According to r²SCAN, SnPbSSe in R3m, No. 160 (remark: without LO-TO splitting) has a highest Γ-point phonon frequency of 228 cm^-1.